Formula; Case; Functional; Remark; Reaction energy of polarization switching, E_final − E_initial, without dopant rearrangement [meV per formula unit]; Half of the polarisation reversal 2P_s along the c-axis [μC/cm2]
polar orthorhombic (Pca21) HfO2 with Y on 9.38% of the cation sites and V on 9.38% of the cation sites; stress-free, one quasi-random Hf26Y3V3O64 cell, uniform polarization reversal with the polar and spacer layers swapping roles; DFT-LDA; not checked against measurements; 8.2; 51.2
polar orthorhombic (Pca21) Hf0.5Zr0.5O2 with La on 6.25% of the cation sites and Ta on 6.25% of the cation sites; (001) film at 0% biaxial strain, one quasi-random Hf14Zr14La2Ta2O64 cell, uniform polarization reversal through the tetragonal structure; DFT (PBEsol); not checked against measurements; -6.8; 51.3
polar orthorhombic (Pca21) Hf0.5Zr0.5O2 with Y on 3.12% of the cation sites and P on 3.12% of the cation sites; stress-free, one quasi-random Hf15Zr15YPO64 cell, uniform polarization reversal with the polar and spacer layers swapping roles; r2SCAN meta-GGA; not checked against measurements; 26.4; 45.9
polar orthorhombic (Pca21) Hf0.25Zr0.75O2 with Ti on 6.25% of the cation sites; stress-free, one quasi-random Zr23Hf7Ti2O64 cell, uniform polarization reversal with the polar and spacer layers swapping roles; r2SCAN+rVV10; not checked against measurements; 0.6; 52.9
polar Pca2₁ Hf0.5Zr0.5O2 with cation-site fractions of 6.25% Sr and 12.5% Nb; σ = 0, one Hf13Zr13Nb4Sr2O64 SQS supercell, coherent polarization reversal with polar/spacer layer exchange; r2SCAN+rVV10; not checked against measurements; 5.9; 50.9
polar orthorhombic (Pca21) HfO2 with Sr on 3.12% of the cation sites and W on 3.12% of the cation sites; stress-free, one quasi-random Hf30SrWO64 cell, uniform polarization reversal with the polar and spacer layers swapping roles; DFT-LDA; not checked against measurements; 0.3; 56.1
polar orthorhombic (Pca21) Hf0.5Zr0.5O2 with Al on 12.5% of the cation sites and Mo on 6.25% of the cation sites; stress-free, one quasi-random Hf13Zr13Al4Mo2O64 cell, uniform polarization reversal with the polar and spacer layers swapping roles; r2SCAN+rVV10; not checked against measurements; -18.7; 35.5
polar orthorhombic ZrO2 (No. 29) with 3.12% of the anions replaced by N and 1.56% of the O sites vacant to balance charge; film normal (001), +2% biaxial strain, Zr32O61N2 supercell, collective polarization reversal through the tetragonal phase; r2SCAN meta-GGA; "not checked against measurements; the tetragonal structure is distorted"; 8.5; 39.2
vacancy-compensated Lu-doped Pca2₁ Hf0.5Zr0.5O2, Lu on 6.25% of cation sites and vacancies on 1.56% of O sites; 0% biaxially strained (111) film, disorder represented by a single Hf15Zr15Lu2O63 SQS, concerted polarization flip along the tetragonal pathway; r2SCAN meta-GGA; not checked against measurements; 10.8; 47.8
polar Pca2₁ Hf0.5Zr0.5O2 with cation-site fractions of 12.5% Al and 6.25% W; σ = 0, one Hf13Zr13Al4W2O64 SQS supercell, coherent polarization reversal with polar/spacer layer exchange; r2SCAN+rVV10; not checked against measurements; -23.5; 35.7
polar orthorhombic Hf0.5Zr0.5O2 (space group Pca2_1) with 3.12% of the cations replaced by Sc and 1.56% of the anions replaced by H; σ = 0, one Zr16Hf15ScO63H SQS supercell, coherent polarization reversal with polar/spacer layer exchange; DFT (PBEsol); not checked against measurements; 8.9; 53.6